1. Au2Al [#11]: r²SCAN DOS within ~0.2 eV of E_F 0.217 states/eV per atom